Calculated properties

Au2CuSn3 (P63/mcm) was studied in rVV10, where its density of states within about 0.4 eV of the Fermi level equals 0.356 states/eV per atom. Within PBEsol, Mn3PtO (P-4m2) (+0.8% uniaxial strain along [110]) (remark: doubtful: the cells may differ in a second way, such as a distortion that only some of them made, so their differences needn't come from the stated change) is found to have a density of states within about 0.4 eV of the Fermi level of 0.896 states/eV per atom, a spin polarisation near the Fermi level of 2.91 %, a largest spin moment on one atom of 2.772 μB and an energy relative to the unstrained cell of -0.388 meV/atom. rhombohedral MgCr4S8 (R3m, no. 160) (+1.5% uniaxial strain along [11-20]) was studied in LDA (remark: doubtful: the average over energy may be far from the value at the Fermi level itself, and can even change the other way), where its density of states within about 0.4 eV of the Fermi level equals 0.402 states/eV per atom. monoclinic Co3NiSiGe (Pm, no. 6) (+4.5% biaxial strain in the (010) plane, other dimensions held) was studied in PBE, where its density of states within about 0.4 eV of the Fermi level equals 0.928 states/eV per atom, its spin polarisation near the Fermi level equals -37.96 %, its largest spin moment on one atom equals 0.960 μB, its energy relative to the unstrained cell equals 52.27 meV/atom and its mean in-plane stress, positive in tension equals 14.71 GPa.